Calculated properties

Within DFT (PBEsol), the point defect P_C (next to 2 Nb, 2 Ta and 2 Ti) in Ti2TaNbC4 (I4/mmm) (1 in 16) is found to have a density of states within about 0.4 eV of the Fermi level of 0.295 states/eV per atom.
The point defect Sb_Ti in Ti4O5 (I4/m) (1 in 16) was studied in r2SCAN meta-GGA, where its density of states within about 0.4 eV of the Fermi level equals 0.422 states/eV per atom.
MgMnPd14 (P4/mmm) was studied in r²SCAN+rVV10, where its density of states within about 0.4 eV of the Fermi level equals 1.040 states/eV per atom, its spin polarisation near the Fermi level equals -12.24 % and its largest spin moment on one atom equals 4.256 μB.
The point defect Sb_Ge in Mg2Ir5B2Ge (P4/mbm) (1 in 4) was studied in r2SCAN meta-GGA, where its density of states within about 0.4 eV of the Fermi level equals 0.165 states/eV per atom.
A neutral V-on-Sb antisite in Ti6VSb2 (P-62m) (27-atom cell) was studied in r²SCAN+SOC, where its density of states within about 0.4 eV of the Fermi level equals 1.013 states/eV per atom.
The neutral point defect Va_Pd in SrPdIn (P-6m2) (36-atom cell) was studied in HSE06 hybrid DFT, where its density of states within about 0.4 eV of the Fermi level equals 0.540 states/eV per atom.
Within PBEsol+D3(BJ), B substituting for C (site 3 of 7) in SiC (Cm) (7.14% B) is found to have a density of states within about 0.4 eV of the Fermi level of 0.048 states/eV per atom.
Within MS-B86bl, Sn3S2SeTe3 (R3) is found to have a density of states within about 0.4 eV of the Fermi level of 0.278 states/eV per atom.
Within DFT (PBEsol), Pd2ZnSi2 (C2/m) is found to have a density of states within about 0.4 eV of the Fermi level of 0.306 states/eV per atom, a shear modulus (Hill average) of 47.67 GPa, a Young's modulus (Hill average) of 128.0 GPa, a Poisson's ratio (Hill average) of 0.343, a longitudinal speed of sound in a polycrystal of 5.313 km/s and a transverse speed of sound in a polycrystal of 2.600 km/s.
Within DFT (PBEsol), BaSr2Ag3O6 (C2/m) (remark: doubtful: it relaxed to a cell whose proportions differ from the given one's by over 8%) is found to have a density of states within about 0.4 eV of the Fermi level of 0.174 states/eV per atom, a shear modulus (Hill average) of 51.53 GPa, a Young's modulus (Hill average) of 132.2 GPa, a highest zone-centre vibration of the computed cell of 535.8 cm⁻¹, an energy of mixing from SrAgO2 and BaAgO2 in the P4/mmm structure of 6.051 meV/atom and a Poisson's ratio (Hill average) of 0.283.
Within r2SCAN meta-GGA, the neutral point defect Va_Ir (4-fold site) in Sr2Ir3AgGe4 (C222) (30-atom cell) is found to have a density of states within about 0.4 eV of the Fermi level of 0.542 states/eV per atom.
Neutral vanadium on the Ni site (next to 12 Ni) in VNi7 (Fm-3m) (32-atom cell) was studied in SOGGA, where its density of states within about 0.4 eV of the Fermi level equals 1.256 states/eV per atom, its spin polarisation near the Fermi level equals -9.39 %, its net spin moment of the cell equals 2.394 μB and its largest spin moment on one atom equals 0.384 μB.
Within r²SCAN+D3(BJ), NbWMo2Te8 (Pm) is found to have a density of states within about 0.4 eV of the Fermi level of 0.327 states/eV per atom.
The neutral point defect Va_Ag (next to 9 Ag, 2 Ca and 1 Zn) in CaAg11Zn (P-1) (26-atom cell) was studied in r2SCAN meta-GGA, where its density of states within about 0.4 eV of the Fermi level equals 0.302 states/eV per atom.
Within r2SCAN meta-GGA, the point defect Fe_Rh in Ca4RhAg3 (R-3m) (1 in 4) is found to have a density of states within about 0.4 eV of the Fermi level of 0.527 states/eV per atom, a spin polarisation near the Fermi level of -2.58 % and a largest spin moment on one atom of 3.314 μB.
Within r²SCAN+SOC, the neutral point defect Cu_Sc in CaScCu2Ge2 (P-3m1) (24-atom cell) is found to have a density of states within about 0.4 eV of the Fermi level of 0.370 states/eV per atom.
Within r2SCAN meta-GGA, HfZr2O (C2) is found to have a density of states within about 0.4 eV of the Fermi level of 0.585 states/eV per atom and an energy of mixing from Zr3O and Hf3O in the P6322 structure of 2.034 meV/atom.
Within r2SCAN meta-GGA, Au substituting for Cu (next to 12 Cu) in AgCu4 (I4/mmm) (1 in 20) is found to have a density of states within about 0.4 eV of the Fermi level of 0.268 states/eV per atom.
Within HSE06 hybrid DFT, a neutral As-on-Rh antisite (4-fold site) in SrRh6SbAs3 (P-6m2) (33-atom cell) is found to have a density of states within about 0.4 eV of the Fermi level of 0.374 states/eV per atom.
Within BEEF-vdW, Ga substituting for Zn in Sr4Zn (Pm-3m) (1 in 8) is found to have a density of states within about 0.4 eV of the Fermi level of 1.341 states/eV per atom.
Co7PdNi2 (P3m1) was studied in HSE06 hybrid DFT, where its density of states within about 0.4 eV of the Fermi level equals 0.361 states/eV per atom, its spin polarisation near the Fermi level equals -37.02 % and its largest spin moment on one atom equals 2.242 μB.
Within WC, the point defect Al_In in SrPt4In (F-43m) (1 in 4) is found to have a density of states within about 0.4 eV of the Fermi level of 0.473 states/eV per atom.
Within MS1, the neutral point defect Pt_Y in Mg3Y3PtPd2 (P31m) (54-atom cell) is found to have a density of states within about 0.4 eV of the Fermi level of 0.641 states/eV per atom.
CrAu8Ag2 (P-1) was studied in r2SCAN meta-GGA (remark: not the ground state), where its density of states within about 0.4 eV of the Fermi level equals 0.320 states/eV per atom, its spin polarisation near the Fermi level equals 14.63 % and its largest spin moment on one atom equals 3.971 μB.